First-principles data

Crystal  Case  Method  Remark  Result
single Cl atom inserted into amorphous W$_{36}$Si$_{14}$N$_{50}$  mean of the supercells, without zero-point correction  RPBE on rescaled r2SCAN geometries  not checked against measurements; a cell of the glass isn't fully settled; the settled glass's own saddles weren't calculated, which makes the barrier unsure; leaves out a cell with no converged saddle; for H in metallic glasses such barriers are mostly above the measured ones; a learned potential made the glass  energy barrier to permeation per permeating atom measured from gas-phase Cl$_2$ 3.52 eV; diffusivity activation energy (E$_a$) 3.90 eV
single Ar atom inserted into amorphous Ta$_4$N$_5$  in one cell, at the highest saddle of the easiest endless path, with nearby atoms Ta 2.48, Ta 2.49, N 2.59, Ta 2.62, N 2.65, N 2.71 Å away, without zero-point energy  PBEsol on rescaled r2SCAN geometries  not checked against measurements; for H in metallic glasses such barriers are mostly above the measured ones; a learned potential made the glass  permeation activation energy E$_{perm}$ per argon atom, from the gas phase 7.18 eV; diffusivity activation energy (E$_a$) 4.10 eV
single Br atom inserted into amorphous WSi$_2$  in one cell, at the highest saddle of the easiest endless path, with nearby atoms Si 2.40, W 2.48, Si 2.50, Si 2.57, Si 2.72 Å away, without zero-point energy  r2SCAN  not checked against measurements; for H in metallic glasses such barriers are mostly above the measured ones; a learned potential made the glass  energy barrier to permeation per permeating atom measured from gas-phase Br$_2$ 5.03 eV
an extra Cl atom in amorphous Ta4N  in one cell, at the highest saddle of the easiest endless path, with nearby atoms Ta 2.30, Ta 2.30, Ta 2.41, Ta 2.51, Ta 2.79, Ta 2.80 Å away, without zero-point energy  PBEsol on rescaled r2SCAN geometries  not checked against measurements; for H in metallic glasses such barriers are mostly above the measured ones; a learned potential made the glass  energy barrier to permeation per permeating atom measured from gas-phase Cl$_2$ 2.72 eV
an extra N atom in amorphous TaC  mean over cells, without zero-point energy  RPBE on rescaled r2SCAN geometries  not checked against measurements; a cell of the glass isn't fully settled; the settled glass's own saddles weren't calculated, which makes the barrier unsure; the chain of hops may not join up in DFT; an unconverged hop may be higher; for H in metallic glasses such barriers are mostly above the measured ones; a learned potential made the glass  energy barrier to permeation per permeating atom measured from gas-phase N$_2$ 2.17 eV
single He atom inserted into amorphous MoN  in one cell, at the highest saddle of the easiest endless path, with nearby atoms Mo 1.83, N 1.84, N 1.96, N 1.99, Mo 2.27 Å away, without zero-point energy  RPBE on rescaled r2SCAN geometries  not checked against measurements; a lower path may have been missed; for H in metallic glasses such barriers are mostly above the measured ones; a learned potential made the glass  permeation activation energy E$_{perm}$ per helium atom, from the gas phase 3.79 eV; diffusivity activation energy (E$_a$) 2.56 eV
single S atom inserted into amorphous W$_2$N  in one cell, at the highest saddle of the easiest endless path, with nearby atoms W 2.28, W 2.28, W 2.32, W 2.36, N 2.40, N 2.58, W 2.86 Å away, without zero-point energy  RPBE on rescaled r2SCAN geometries  not checked against measurements; an unconverged hop may be higher; for H in metallic glasses such barriers are mostly above the measured ones; a learned potential made the glass  activation energy of permeability (per atom, from triplet-state S$_2$ gas) 1.99 eV
an extra Cl atom in amorphous W2C  mean over cells, without zero-point energy  r2SCAN  not checked against measurements; the glass itself settled at a saddle, which makes this unsure; for H in metallic glasses such barriers are mostly above the measured ones; a learned potential made the glass  energy barrier to permeation per permeating atom measured from gas-phase Cl$_2$ 5.44 eV
single S atom inserted into amorphous Ti$_{35}$Al$_{15}$N$_{50}$  in one cell, at the highest saddle of the easiest endless path, with nearby atoms Ti 2.33, Ti 2.41, Ti 2.43, Ti 2.60, N 2.61, N 2.66, Ti 2.96 Å away, without zero-point energy  RPBE on rescaled r2SCAN geometries  not checked against measurements; the glass itself settled at a saddle, which makes this unsure; for H in metallic glasses such barriers are mostly above the measured ones; a learned potential made the glass  activation energy of permeability (per atom, from triplet-state S$_2$ gas) 2.14 eV